Q: What does r2SCAN+rVV10 give for hexagonal WSe2 (0001)/orthorhombic InGaN2 (010) [wurtzite (10-10)]?
A: The work of interfacial separation is 0.64 J m-2, the shortest distance across the interface is 2.97 Å and the dipole-induced potential shift at the interface is -0.54 eV.

Q: What does HSE06 with r2SCAN's spin-orbit shift give for the PtSeS/MoTeS vdW heterojunction?
A: The theoretical bandgap of MoTeS is 1.490 eV and the theoretical bandgap of PtSeS is 2.111 eV.

Q: What does r2SCAN+rVV10 give for Cu(111) on N-ended Ta2N(0001) (ε-Fe2N structure)?
A: The work of separation (WoS) is 1.98 J m-2, the work of adhesion (limited to the metal's work of cohesion) is 1.98 J m-2, the angle of contact is 86 degrees and the separation between the metal and substrate slabs is 1.56 Å.

Q: What does r2SCAN with HSE06 band edges give for RuSb in contact with diamond (111) (remark: this method failed its lab check)?
A: The Ec − EF at the interface is 4.23 eV and the EF − Ev at the interface is 1.06 eV.

Q: What does r2SCAN+rVV10 give for cubic YSb (100)/α-Pt2Si (100)?
A: The work of interfacial separation is 1.93 J m-2, the shortest distance across the interface is 2.71 Å and the Φ(YSb) − Φ(Pt2Si) is -1.24 eV.

Task: estimate the r2SCAN+rVV10 result for Pca21 ZrO2(110) on F-43m InAs(110).
Answer: work of interfacial separation 0.73 J m-2, shortest distance across the interface 2.09 Å and dipole-induced potential shift at the interface -1.45 eV

Task: estimate the DFT-r2SCAN result for ErSi on InAs(001).
Answer: interfacial energy -0.32 J m-2

Q: What does r2SCAN+rVV10 with HSE06 band edges give for a rhombohedral Bi4Se3 (0001) contact on tetragonal HfO2 (101) (remark: this method failed a lab check: a barrier's change between two metals on one substrate)?
A: The Ec − EF at the interface is 2.21 eV and the EF − Ev at the interface is 4.09 eV.

Q: What does DFT-r2SCAN give for NbIr3 in contact with GaP (100)?
A: The interfacial energy is 0.47 J m-2.

Q: What does dielectric-dependent PBE0 give for a-Ti0.8Lu0.2O1.9/GaN (remark: a learned potential made the glass)?
A: The theoretical gate dielectric bandgap is 4.601 eV.

Task: estimate the DFT-r2SCAN result for PtZn in contact with Ge (100).
Answer: interfacial energy 0.80 J m-2

Q: What does r2SCAN+rVV10 give for orthorhombic TiSi (210)/anti-Ruddlesden-Popper Ca4P2O (001) (remark: this method failed a lab check: work of separation)?
A: The work of interfacial separation is 1.09 J m-2.